Calculated properties

- SnAu2Sb (space group Pm): PBEsol electronic density of states near the Fermi level (within about 0.2 eV) 0.419 states/eV per atom, mean Fermi velocity ⟨v_F⟩ 10.04 10⁵ m/s